DFT results

OFR2 run on Mn2BeAl (F-43m, cubic) finished: mean atomic volume = 10.4 A^3/atom
r2SCAN+rVV10 run on TiAuP (P2_1/m, monoclinic), ISPIN = 1 finished: mean atomic volume = 16.1 A^3/atom
r2SCAN run on Sr3Nb2CS4 (P2/m, monoclinic) finished: mean atomic volume = 22.7 A^3/atom
r2SCAN run on Na3TbHfO5 (C2/m, monoclinic) finished: mean atomic volume = 12.8 A^3/atom
r2SCAN run on Cu2HfO4 (I4_1/a, tetragonal) finished: mean atomic volume = 10.1 A^3/atom
r2SCAN run on Sc2PdGe (P2_1/m, monoclinic) finished: mean atomic volume = 19.2 A^3/atom
r2SCAN run on In3C2 (P4/mmm, tetragonal) finished: mean atomic volume = 22.0 A^3/atom
r2SCAN run on LiAgFeNbO5 (Cmc2_1, orthorhombic) finished: mean atomic volume = 12.1 A^3/atom
PBEsol run on Hf2Ni9Sn (P4/mmm, tetragonal) finished: mean atomic volume = 12.4 A^3/atom
r2SCAN+rVV10 run on Hf2Se5 (R-3m, rhombohedral) finished: mean atomic volume = 24.9 A^3/atom
r2SCAN+rVV10 run on YMgPTe (Pnma, orthorhombic) finished: mean atomic volume = 24.6 A^3/atom
r2SCAN+rVV10 run on In20As11N9 (P2_1, monoclinic), ISPIN = 1 finished: mean atomic volume = 22.0 A^3/atom